formula  symmetry  case  functional  remark  result
rutile TiO2 with 1 Bi for Ti and 1 F for O in 16 formula units  -  lowest arrangement found, stress-free, space group Fmm2, the ideal rutile cell's axes a ≤ b  LDA  the same calculation in r2SCAN+rVV10 missed its lab check; the rutile cell can't hold a distortion that may lower it; functionals disagree on whether it's polar; the cell is polar, so this may be a frozen ferroelectric's response; undoped rutile TiO2 comes out much too soft  soft-mode frequency (E ∥ a) 65 1/cm; frequency of the soft mode polarized along b 65 1/cm; soft phonon frequency for polarization along c 32 1/cm; Δε_soft/ε_ion along a 0.58; b-axis soft-mode contribution normalized to the b-axis ionic dielectric constant 0.58; soft-mode share of the c-axis lattice permittivity 0.84
amorphous ternary oxide containing indium and gallium in a mole ratio of 1 to 1  -  O atom (bonded to 3 In and 1 Ga; 2.80 Å from the defect) at an O vacancy (charge 0; the missing O was bonded to 2 In and 2 Ga; nearest metals Ga at 1.3 Å, In at 1.9 Å, In at 2.2 Å, Ga at 2.6 Å and Ga at 3.6 Å)  r2SCAN  not checked against measurements; a learned potential made the glass; with the core hole its sign may differ  initial-state O 1s core-level shift (CLS) from the mean O binding energy in the defect-free film -0.38 eV; O 1s binding energy shift without final-state effects, relative to the same atom in the absence of the defect 0.08 eV
bare Al(111) slab  -  F atom (bonded to W; F-W 1.87 Å) of intact adsorbed WF6, coverage 0.91 × 10¹⁴ cm⁻²  r²SCAN ΔSCF on r²SCAN+rVV10 geometries  its lab check passed, but had no case like this; partly dissociated, with a bond stretched by over 18%; at best metastable, as a reacted form is lower  F 1s binding energy (referenced to the Fermi level, calibrated to one measured line) 683.94 eV
the product complex of the gas-phase protolysis Ni(CH2CHCH2)Cp + HN(CH3)2 → Ni(N(CH3)2)Cp + CH3CHCH2  -  singlet  r²SCAN-D4//ωB97X-D3(BJ)  not checked against measurements  ΔH(298 K) relative to separated reactants 3.2 kJ/mol
zb-AlN:Be,Sn with Be on 25% and Sn on 25% of cation sites  -  zero stress, one Al₂₄Be₁₂Sn₁₂N₄₈ special quasirandom structure (SQS)  HSE06 on r²SCAN+rVV10 geometries  not checked against measurements  valence-band-edge shift from the wurtzite phase, referenced to the anions -0.11 eV; conduction band edge position relative to the wurtzite conduction band edge, aligned at the anions -0.14 eV
free-standing (110) slab of monoclinic (P21/c) Hf₀.₅Zr₀.₅O₂ with 8 cation layers  -  hafnium and zirconium in alternating planes, 1 × (replacement of 3 O with 2 N) on each side per 38 Å² surface cell  r²SCAN+rVV10  not checked against measurements  mean bond length in cation plane 1 from the higher-E_vac surface 2.057 Å; mean bond length in cation plane 2 from the higher-E_vac surface 2.135 Å; mean bond length in cation plane 3 from the higher-E_vac surface 2.150 Å; mean bond length in cation plane 4 from the higher-E_vac surface 2.135 Å; mean bond length in cation plane 5 from the higher-E_vac surface 2.136 Å; mean bond length in cation plane 6 from the higher-E_vac surface 2.148 Å
fluorite CeO₂  -  carbon at the oxygen position (C_O)  r²SCAN with HSE06 band edges  such peaks were too low in GaN  luminescence peak if a centre of charge +1 captures a hole radiatively 2.03 eV
α-cristobalite SiO₂(101) surface with 4.9 Si-CH₃ groups per nm²  -  surface Si atom (bonded to 3 O, and to O of the adsorbate; 2.3 Å below the adsorbate-free surface's top heavy atom) beside reacted RuO4 (turned into CH3O4Ru (with CH3 from the slab, on Si)), coverage 0.61 × 10¹⁴ cm⁻²  r²SCAN on r²SCAN+rVV10 geometries  other products may be lower  ground-state partial charge on Si from Bader analysis 3.22 e; Bader atomic charge q(Si) in the core-hole final state, hole charge counted 3.48 e
4H-SiC  P63mc  P on C's site next to vanadium (V, which isn't a vacancy) on Si's site, 4H polytype, charge +1, spin 1/2, on the quasi-cubic site of C and the quasi-cubic site of Si, about Cs symmetry, nucleus: P with 3 Si at 2.17 Å and 1 V at 2.31 Å, part of the defect, 2.31 Å from the atom with the most spin  HSE06  -  net spin within the atom's Voronoi cell -0.005 electrons; s-orbital spin population in the atom's PAW sphere -0.004 electrons; p contribution to the site's PAW-sphere spin magnetisation -0.014 electrons; d contribution to the site's PAW-sphere spin magnetisation 0.006 electrons
the aqueous cleavage of the Ge-Ge bond of Ge(OH)-Ge at a corner of a ten-atom cage cut from germanium and capped with H, as on a (111) face (a cluster model of germanium) by HF2⁻  -  3 further explicit waters, etchant at 1 mol/L, associative path  ωB97M-V/C-PCM//B3LYP-D4  this method missed its lab check  ΔG(separated reactants → reactant complex) at 25 °C 30.0 kJ/mol; ΔG‡(TS1) vs. separated reactants (Ge–F formation + H transfer, 25 °C) 101.4 kJ/mol; Gibbs free energy of the first intermediate (adduct) relative to the separated reactants at 25 °C 97.5 kJ/mol; G(INT2) − G(separated reactants) at 25 °C (bond broken, new group on the center) 98.9 kJ/mol; Gibbs energy at 25 °C of the third reaction intermediate (bond broken, new group bonded to the center) minus that of the separated reactants 139.0 kJ/mol; Gibbs free energy of the product complex relative to the separated reactants at 25 °C 44.6 kJ/mol
amorphous InGaZnO₄ cooled from the melt at 270 K/ps  -  O atom (neighbours Zn at 1.93 Å (which has 4 O), Zn at 2.09 Å (4 O), In at 2.18 Å (4 O), In at 2.23 Å (6 O); 3.15 Å from the defect) at an O vacancy (charge 0; the missing O was bonded to 2 In and 1 Ga; nearest metals In at 1.7 Å, In at 1.8 Å, Ga at 2.4 Å, Ga at 3.5 Å and In at 3.7 Å)  r²SCAN with half a core hole  such values missed their lab check; a learned potential made the glass; includes a lasting rearrangement of the glass  O K-edge XAS onset shift vs. the same atom in the defect-free structure -0.32 eV; ΔE_centroid (O K-edge XAS, relative to the same atom without the defect) 0.20 eV
amorphous indium gallium zinc oxide with an atomic ratio of In:Ga:Zn = 10:1:1  -  O atom (bonded to 4 In; 3.52 Å from the defect) at interstitial H (charge +1; as a hydroxyl; nearest metals Ga at 2.4 Å, In at 2.6 Å, In at 2.8 Å, In at 2.9 Å and Zn at 3.2 Å)  HSE06 on r²SCAN geometries  such values missed their lab check; a learned potential made the glass; includes a lasting rearrangement of the glass  ¹⁷O quadrupolar coupling constant C_Q 3.57 MHz
TaN  P-6m2  gold substitutional on nitrogen  optB86b-vdW on r²SCAN geometries  not checked against measurements; may not be converged with the cell's size  defect formation energy of dissolved Au, chemical potentials set by bulk Au and N₂ 11.81 eV
N diffusion along the coincidence interface of Ru(0001) with N-terminated wurtzite AlN(000-1)  -  4:3 heterointerface supercell, azimuthal angle 30°, misfit strain of 0.5% and 0.5% accommodated in AlN  RPBE  the same calculation in r2SCAN missed its lab check; an idealized interface  energy barrier for interstitial nitrogen migration parallel to [21̄1̄0] 1.08 eV; energy barrier for interstitial nitrogen migration parallel to [011̄0] 1.08 eV
SiCl₄ on Si-terminated tetragonal WSi₂(112) with 14.5 preadsorbed F atoms per nm²  -  1.24 nm² of surface per periodic cell  optB88-vdW//rev-vdW-DF2  the same calculation in rev-vdW-DF2 missed its lab check on clean surfaces; the surface itself rearranges; the layer rearranges into a lower form than its reference; the layer has a lower arrangement that the search missed; may include a further rebuilding of the surface  chemisorption or physisorption energy (negative if bound) -0.52 eV; coverage-induced change in adsorption energy from the clean surface (positive if weaker) -0.01 eV
amorphous indium gallium zinc oxide with an atomic ratio of In:Ga:Zn = 3:1:2  -  O atom (bonded to 2 In and 1 Zn; 3.12 Å from the defect) at an O vacancy holding two H (charge +2; as one H on metal and a hydroxyl; the missing O was bonded to 4 In; nearest metals In at 2.1 Å, In at 2.3 Å, In at 2.3 Å, In at 2.6 Å and Ga at 3.5 Å)  HSE06 on r²SCAN geometries  such values missed their lab check; a learned potential made the glass  ¹⁷O quadrupolar coupling constant C_Q 4.91 MHz
GaAs (F-43m) with Zr on 3.12% of the Ga sites (6.9×10²⁰ cm⁻³)  -  periodic array of neutral dopants, at the undoped r2SCAN lattice, no spin-orbit coupling  TASK on r²SCAN geometries  not checked against measurements; one dopant per cell can't show mixed charge states  free-carrier-to-dopant ratio n_free/N_dop (carriers in host bands) 0.00
orthorhombic Ni₂Si  #62  sulfur trapped by the silicon vacancy, S neighboring 9 Ni, incl. Si vacancy formation, μ_S from H₂S with H₂ as product, μ_Si from pure Si  PBEsol on rescaled r²SCAN geometries  not checked against measurements  E_sol (no ZPE) 2.03 eV; ΔE_sol (with r2SCAN ZPE correction) 1.95 eV
hydroxylated monoclinic HfO₂(1̄11) with terminal and bridging OH densities of 2.3 and 2.3 nm⁻² respectively  -  band of the bend of OH bonded to Hf and In (the lower in wavenumber of 2 such; one mode per cell) at the reacting site after the step O-H* + InMe3 → O-InMe2* + CH4, cell covering 1.3 square nanometres  rev-vdW-DF2  such values missed their lab check in r2SCAN+rVV10; the product may have lower forms  harmonic normal-mode frequency 564 1/cm
2H-WS₂  -  chlorine–hydrogen complex (Cl_S–Hᵢ), 2H phase, experimental lattice parameters, -1 charge state, Cs symmetry  PBEsol  -  mean separation of the defect's hydrogen atom from 2 neighbouring tungsten atoms 1.827 Å
clean wurtzite ZnO(101̄0)  -  Cl atom (in Cl2Ti; bonded to Ti, and to 2 Zn of the surface) of the adsorbed product of the step TiCl3* → TiCl2* + Cl* (earlier: TiCl4 dissociates at its bond to Cl), coverage 0.75 × 10¹⁴ cm⁻²  r²SCAN on r²SCAN+rVV10 geometries  the product may have lower forms  ground-state partial charge on Cl from Bader analysis -0.62 e; Bader atomic charge q(Cl) in the core-hole final state, hole charge counted 0.05 e; adsorbate Bader electron gain in the core-hole state (overstates charge transfer) 0.31
cubic RhAl  #221  iron at the rhodium position (Fe_Rh)  r2SCAN  not checked against measurements  defect formation energy of dissolved Fe, chemical potentials fixed by bulk Fe and bulk Rh 1.79 eV
Si₃N₄ capped with SiO₂  -  N atom (bonded to 2 Si at 1.72 to 1.77 Å and 1 Sb at 2.18 Å; bonded to the added Sb; 5.1 Å into the amorphous Si3N4 from the other interface) at a Si dangling bond (backed by three N) with Sb in place of the Si (charge 0; 6.6 Å into the amorphous Si3N4 from the interface) in a stack  PBEsol ΔSCF on HSE06 geometries  atoms' shifts narrowly missed their lab check; one small model of the interface  N 1s core-level shift relative to the same atom in the defect-free structure -0.54 eV; initial-state term of ΔE_B(N 1s) relative to the same atom in the defect-free model -0.13 eV; final-state component of the N 1s CLS vs. the same atom in the defect-free cell -0.41 eV
reaction Al(CH₃CH(CH₂)CH₃)3* → Al(CH₃CH(CH₂)CH₃)2* + CH₃CH(CH₂)CH₃* on Al/Sc-terminated Al₃Sc(111) precovered with 6.9 Br per nm²  -  2.03 nm² of surface per periodic cell  harmonic transition-state theory on optB88-vdW//rev-vdW-DF2  the same calculation in rev-vdW-DF2 missed its lab check on clean surfaces' barriers; may be too fast, as any rise to the separated fragments isn't counted  log10 k_f(200 °C) in s⁻¹ -0.5; log10 k_f(300 °C) in s⁻¹ 1.6; log10 k_f(400 °C) in s⁻¹ 3.0; log₁₀ of the reaction probability per gas-surface collision at 300 °C, without blocking by the layer -7.7
reaction Si(OH)₃-SiH₂F + F⁻ (Si-Si cleavage, aqueous, Si cluster model)  -  3 added explicit waters, c(etchant) = 1 mol/L, along the associative path  r²SCAN-D4/SMD//B3LYP-D4  this method missed its lab check  ΔG(separated reactants → reactant complex) at 25 °C 3.3 kJ/mol; Gibbs free energy of the first transition state (Si-F bond formation) relative to the separated reactants at 25 °C 23.6 kJ/mol; Gibbs free energy of the intermediate (adduct) relative to the separated reactants at 25 °C 14.7 kJ/mol; relative Gibbs free energy of transition state 2 at 25 °C (Si–Si bond cleavage and H transfer, separated reactants taken as zero) 50.1 kJ/mol; Gibbs free energy of the product complex relative to the separated reactants at 25 °C -97.9 kJ/mol
clean (001) surface of germanium with 2×1 periodicity  -  reaction GeH4(g) → GeH3* + H* (dissociative adsorption; GeH3 goes to the B atom and H to the Ge atom) at the two atoms of one dimer (bare Ge and bare B), cell cross-section 2.56 nm² parallel to the surface  transition-state theory on rev-vdW-DF2//r²SCAN+rVV10  r2SCAN+rVV10 missed its lab check on barriers; a barrierless path may exist; one fragment hasn't reached its own site; the saddle may be that of another motion  common logarithm of the barrier-crossing frequency per free site, in s⁻¹, from the gas at 1 Torr and 300 °C 4.6; common logarithm of the barrier-crossing frequency per free site, in s⁻¹, from the gas at 1 Torr and 400 °C 4.6; common logarithm of the barrier-crossing frequency per free site, in s⁻¹, from the gas at 1 Torr and 500 °C 4.6; log10 of the rate constant in s⁻¹ from the adsorbed state at 300 °C 11.3; log10 of the rate constant in s⁻¹ from the adsorbed state at 400 °C 11.5; log10 of the rate constant in s⁻¹ from the adsorbed state at 500 °C 11.7
amorphous indium gallium zinc oxide with an atomic ratio of In:Ga:Zn = 1:2:1  -  O atom (bonded to 2 In and 2 Zn; 3.72 Å from the defect) at interstitial H (charge +1; as a hydroxyl; nearest metals Ga at 2.4 Å, Ga at 2.5 Å, In at 2.6 Å, Ga at 2.7 Å and In at 3.0 Å)  r2SCAN  not checked against measurements; a learned potential made the glass; without the cell's charged background, about 0.2 eV higher per unit of positive charge; with the core hole its sign may differ  initial-state O 1s core-level shift (CLS) from the mean O binding energy in the defect-free film -0.38 eV; O 1s binding energy shift without final-state effects, relative to the same atom in the absence of the defect 0.07 eV
S-doped GaAlAs₂ (P-4m2, 3.12% of As sites substituted, 6.8×10²⁰ cm⁻³)  -  periodically doped ordered alloy, neutral impurities, r2SCAN cell parameters from before doping, excluding SOC  TASK on r²SCAN geometries  the same calculation in HSE06 missed its lab check; the sampled k-points may miss some valleys  Fermi energy referenced to the VBM 2.438 eV; electron effective mass from the plasma frequency 0.350 m0; bare plasma energy 1.64 eV
rutile GeO₂  #136  chromium at the germanium position (Cr_Ge), charge 0, spin 1, about D2h symmetry, nucleus: Cr with 6 O at 1.89 to 1.90 Å, part of the defect and with the most spin  PBEsol on HSE06 geometries  -  net spin within the atom's Voronoi cell 1.896 electrons
solution-phase oxidation by HO₂⁻ of the Si–Si linkage in SiH₂(SiH₃)–SiH₃ (a cluster mimicking silicon, with water as solvent)  -  2 additional explicit water molecules, 1 M etchant, stepwise oxidation  ωB97M-V/SMD//B3LYP-D4  this method missed its lab check; the vibrations don't confirm a saddle  electronic energy of the first saddle point (Si–O bond formation) measured from the separated reactants -24.9 kJ/mol
Y-doped polar orthorhombic HfO₂ (Pca2₁) with Y on 6.25% of cation sites and charge-compensating vacancies on 1.56% of O sites  -  Hf₃₀Y₂O₆₃ SQS (one configuration), (001) film strained biaxially by +3%, collective polarization reversal, anions crossing the cation planes, Pbcm-mediated  PBEsol  the same calculation in r2SCAN+rVV10 missed its lab check; real films switch at far lower fields  intrinsic coercive field for forward switching, from the steepest slope of the energy path 17.2 MV/cm; intrinsic E_c from the steepest slope of the path (backward) 16.7 MV/cm
β-Si₃N₄  -  palladium at the silicon position (Pd_Si), charge -2, spin 1, about Cs symmetry, nucleus: N with 2 Si at 1.66 Å and 1 Pd at 2.05 Å, 2.05 Å from the atom with the most spin  DD-PBE0 on HSE06 geometries  -  ¹⁴N Fermi contact hyperfine constant 22.1 MHz; axial part b of the ¹⁴N hyperfine interaction (A∥ = a_iso + 2b) 3.07 MHz; ¹⁴N nuclear quadrupole coupling constant -2.01 MHz; net spin within the atom's Voronoi cell 0.164 electrons